Simulation summary

Calculations on Ag2MgSiS2Se2 (C2) with HSE06 (remark: doubtful: it includes the strain energy of another functional's geometry) yield a formation energy of -0.68 eV/atom.

With r²SCAN+rVV10, we obtain for O2 P1 Ti3 (P-3m1) a volume of 11.5 Å³/atom.

Calculations on Hf1 N5 Ti2 W2 (R3m) with SevenNet-l3i5 (machine-learned potential) (remark: doubtful: it relaxed to a cell whose proportions differ from the given one's by over 8%) yield a formation energy of -1.03 eV/atom.

With vdW-DF2, we obtain for Nb1 Ni2 Si1 (Fm-3m) a volume of 13.7 Å³/atom.

Calculations on chalcopyrite CdSiAs$_{2}$ (uniaxial strain ∥ [001]: +2%) with HSE06 yield a mean transverse strain of -0.679 %.

With PBEsol, we obtain for Ge2 O7 Pb1 Ti1 (C2) a hole mass (harmonic mean over directions) of 1.556 m_e.

Calculations on Ni4Cd3Al (I4/mmm) (on the lattice of Pd4Cd3Al) with HSE06 yield a density of states within about 0.2 eV of the Fermi level of 0.456 states/eV per atom, an elastic constant C11 of 73.62 GPa, an elastic constant C12 of 26.18 GPa, an elastic constant C13 of 48.72 GPa, an elastic constant C33 of 55.32 GPa and an elastic constant C44 of 26.63 GPa.

With r2SCAN, we obtain for Ir1 Ni1 Sn8 (C222) a volume of 22.9 Å³/atom.